First-principles data

We ran DFT (PBEsol) on trigonal ZrNb2CN2 (space group P3m1) (remark: without LO-TO splitting) and found that its maximum zone-center phonon frequency (no LO-TO splitting) is 633 cm⁻¹.

We ran DFT (PBEsol) on trigonal Mg2CaAs2 (space group P-3m1) (P = 1 GPa) and found that its static relative permittivity is 15.3.